Calculated properties

| Formula | Symmetry | Case | Functional | Result | measured |
|---|---|---|---|---|---|
| Ru3SnB | Pm-3m, No. 221 | - | r2SCAN meta-GGA | formation energy from the elements -0.05 eV atom⁻¹ | - |
| Ga2S3 | R-3m, No. 166 | - | HSE06 hybrid DFT | calculated E_gap 1.01 eV | Ga2S3 (Cc): band gap = 3.2 eV |
| KNa2Cu3Sb2 | R-3m, No. 166 | temperature: 300, doping: 20 | a relaxation time of 10 fs in r2SCAN | n-type PF_max (300 K, τ = 10 fs) 16.1 μW/(cm K²); maximum p-type power factor at 300 K (τ = 10 fs) 6.5 μW/(cm K²) | - |
| Ta3Au7Cd6 | P4/mmm | - | r2SCAN+rVV10, from the Fermi surface | mean plasma energy ħω_p 5.33 eV | - |